Calculated properties

Crystal & Space group & System & Functional & Remark & Result \\
\hline
AuAl & P2$_1$/m, No. 11 & gold–aluminum divacancy, angle between the a and c axes of 92° & DFT-r2SCAN & this method missed its lab check on diffusion in compounds & effective E$_f$ of the defect in stoichiometric material at 300 °C 1.35 eV \\
Zr$_2$Si & I4/mcm, No. 140 & Si_Zr-V_Zr pair & RPBE & the same calculation in r2SCAN missed its lab check on diffusion in compounds; its lowest form is Si vacancy plus 2 × Si on Zr's site & effective E$_f$ of the defect in stoichiometric material at 300 °C 5.29 eV \\
CoSi & P2$_1$3, No. 198 & native silicon interstitial & DFT-r2SCAN & not checked against measurements; its lowest form is Si on Co's site plus Co interstitial & effective E$_f$ of the defect in stoichiometric material at 300 °C 6.43 eV; binding energy E$_b$ (Si on Co's site and Co interstitial, positive means attraction) 1.89 eV \\
the Hf vacancy on Al/Hf-terminated CrB-type HfAl(111) & - & ideal cut, lowest-energy termination & RPBE & not checked against measurements; its lowest form is Al vacancy plus Al on Hf's site & E$_f$^eff at 300 °C (relative to stoichiometric bulk) 0.75 eV \\
Al5Mo & R-3c & Al vacancy & DFT-PBEsol & the same calculation in r2SCAN missed its lab check on diffusion in compounds & effective E$_f$ of the defect in stoichiometric material at 300 °C 0.90 eV \\
surface Si vacancy on Sc/Si-terminated ScSi(010) (CrB structure) & - & bulk-terminated, minimum-surface-energy termination & DFT-PBEsol & not checked against measurements; uses lower magnetic states in which it wasn't relaxed & E$_f$^eff at 300 °C (relative to stoichiometric bulk) 2.01 eV \\
Zr adatom on Al-terminated D023 Al3Zr(112) & - & bulk-terminated, minimum-surface-energy termination & RPBE & not checked against measurements; uses lower magnetic states in which it wasn't relaxed & E$_f$^eff at 300 °C (relative to stoichiometric bulk) 1.61 eV \\
Mo3Al & Pm-3n & Al on Mo's site paired with one Mo vacancy & RPBE & the same calculation in r2SCAN missed its lab check on diffusion in compounds & effective E$_f$ of the defect in stoichiometric material at 300 °C 3.55 eV \\
aluminum adatom on the Sc termination of CsCl-type ScAl(111) & - & bulk-terminated, minimum-surface-energy termination & DFT-PBEsol & not checked against measurements; this ideal face wouldn't be stable in equilibrium & E$_f$^eff at 300 °C (relative to stoichiometric bulk) -0.15 eV \\
surface Si vacancy on Si-terminated LuSi(110) (CrB structure) & - & bulk-terminated, minimum-surface-energy termination & DFT-PBEsol & not checked against measurements; uses lower magnetic states in which it wasn't relaxed & E$_f$^eff at 300 °C (relative to stoichiometric bulk) 0.45 eV \\
adsorbed Ni atom on Al/Ni-terminated NiAl(211) (CsCl type) & - & unreconstructed & DFT-PBEsol & not checked against measurements; its lowest form is Ni on Al's site plus Al adatom & E$_f$^eff at 300 °C (relative to stoichiometric bulk) 0.50 eV \\
Pd$_2$Si & P-62m, No. 189 & palladium vacancy & RPBE & the same calculation in r2SCAN missed its lab check on diffusion in compounds; the crystal distorts easily, so it may depend on the cell & effective E$_f$ of the defect in stoichiometric material at 300 °C 0.82 eV \\
Mo adatom on the terminating Al layer of the C2/m Al$_8$Mo$_3$(201) slab & - & β = 101° unit cell, top atoms displaced to the lowest-energy structure found in the original surface cell & DFT-PBEsol & not checked against measurements; a lower form of the defect may exist; this form of the face wouldn't be stable in equilibrium & E$_f$^eff at 300 °C (relative to stoichiometric bulk) 0.90 eV \\
LaSi$_2$ & I4$_1$/amd, No. 141 & native silicon interstitial & DFT-r2SCAN & not checked against measurements & effective E$_f$ of the defect in stoichiometric material at 300 °C 2.57 eV \\
Si adatom on Si-terminated fluorite CoSi2(111) & - & bulk-terminated, minimum-surface-energy termination & DFT-PBEsol & not checked against measurements; its lowest form is Si on Co's site plus Co adatom; this ideal face wouldn't be stable in equilibrium & E$_f$^eff at 300 °C (relative to stoichiometric bulk) -0.52 eV \\
surface Rh vacancy on Al/Rh-terminated RhAl(211) (CsCl structure) & - & unreconstructed & DFT-r2SCAN & not checked against measurements; uses lower magnetic states in which it wasn't relaxed; this ideal face wouldn't be stable in equilibrium & E$_f$^eff at 300 °C (relative to stoichiometric bulk) -0.02 eV \\
Mo vacancy on Si-terminated A15 Mo3Si(110) & - & bulk-terminated, minimum-surface-energy termination & RPBE & not checked against measurements; uses lower magnetic states in which it wasn't relaxed & E$_f$^eff at 300 °C (relative to stoichiometric bulk) 1.57 eV \\
YSi & Cmcm, No. 63 & Y_Si-V_Si pair & DFT-PBEsol & the same calculation in r2SCAN missed its lab check on diffusion in compounds & effective E$_f$ of the defect in stoichiometric material at 300 °C 5.40 eV \\
the Ti vacancy on Si-terminated C54 TiSi2(111) & - & ideal cut, with a the shortest axis and c the longest & DFT-PBEsol & not checked against measurements; another, rearranged cut of this plane is lower & E$_f$^eff at 300 °C (relative to stoichiometric bulk) 1.07 eV \\
the Al vacancy on Al-terminated D019 Al3Y(10-11) & - & ideal cut, lowest-energy termination & DFT-r2SCAN & not checked against measurements; uses lower magnetic states in which it wasn't relaxed; this ideal face wouldn't be stable in equilibrium & E$_f$^eff at 300 °C (relative to stoichiometric bulk) 0.25 eV \\
Ni adatom on the Ni/Si-terminated (010) surface of MnP-type NiSi & - & unreconstructed & RPBE & not checked against measurements; its lowest form is Si vacancy plus Si on Ni's site plus 2 × Ni adatom; this ideal face wouldn't be stable in equilibrium & E$_f$^eff at 300 °C (relative to stoichiometric bulk) 0.10 eV \\
surface Si vacancy on Si-terminated RhSi(011) (MnP structure) & - & bulk-terminated, minimum-surface-energy termination & DFT-r2SCAN & not checked against measurements & E$_f$^eff at 300 °C (relative to stoichiometric bulk) 1.32 eV \\
the Si vacancy on Si/Ti-terminated FeB-type TiSi(101) & - & ideal cut, lowest-energy termination & DFT-PBEsol & not checked against measurements & E$_f$^eff at 300 °C (relative to stoichiometric bulk) 0.52 eV \\
Al vacancy on Al/Ni-terminated D513 Ni2Al3(01-11) & - & bulk-terminated, minimum-surface-energy termination & DFT-r2SCAN & not checked against measurements; its lowest form is Ni vacancy plus Ni on Al's site; a lower form of the defect may exist; this ideal face wouldn't be stable in equilibrium & E$_f$^eff at 300 °C (relative to stoichiometric bulk) 1.60 eV \\
isolated Al adatom on cubic L1_2 Al$_3$Lu(111) with mixed Al/Lu termination & - & unreconstructed & DFT-PBEsol & not checked against measurements; this ideal face wouldn't be stable in equilibrium & E$_f$^eff at 300 °C (relative to stoichiometric bulk) 0.05 eV \\
adatom of calcium on the Ca-terminated (010) facet of CaSi in the CrB structure & - & bulk-terminated, minimum-surface-energy termination & DFT-r2SCAN & not checked against measurements; uses lower magnetic states in which it wasn't relaxed & E$_f$^eff at 300 °C (relative to stoichiometric bulk) 1.57 eV \\
CuAl$_2$ & I4/mcm, No. 140 & copper–aluminum divacancy & RPBE & the same calculation in r2SCAN missed its lab check on diffusion in compounds & effective E$_f$ of the defect in stoichiometric material at 300 °C 1.86 eV \\
the Al vacancy on Al/Sc-terminated L12 Al3Sc(111) & - & ideal cut & DFT-PBEsol & not checked against measurements & E$_f$^eff at 300 °C (relative to stoichiometric bulk) 1.07 eV \\
Ru2Si & Pnma & interstitial Ru & RPBE & not checked against measurements; its lowest form is Ru on Si's site plus Si interstitial & effective E$_f$ of the defect in stoichiometric material at 300 °C 3.30 eV; binding energy E$_b$ (Ru on Si's site and Si interstitial, positive means attraction) 0.51 eV \\
the Si vacancy on Si-terminated fluorite NiSi2(111) & - & ideal cut, lowest-energy termination & RPBE & not checked against measurements; which defect holds an off-stoichiometry is unsure; this ideal face wouldn't be stable in equilibrium & E$_f$^eff at 300 °C (relative to stoichiometric bulk) 0.60 eV \\
CuAl & C2/m, No. 12 & native aluminum interstitial, angle between the a and c axes of 125° & RPBE & not checked against measurements; its lowest form is Al on Cu's site plus Cu interstitial & effective E$_f$ of the defect in stoichiometric material at 300 °C 0.82 eV; binding energy E$_b$ (Al on Cu's site and Cu interstitial, positive means attraction) 0.09 eV \\
Al adatom on Au-terminated fluorite AuAl2(100) & - & bulk-terminated, minimum-surface-energy termination & DFT-PBEsol & not checked against measurements; its lowest form is 2 × Al vacancy plus 3 × Al adatom; this ideal face wouldn't be stable in equilibrium & E$_f$^eff at 300 °C (relative to stoichiometric bulk) -1.26 eV \\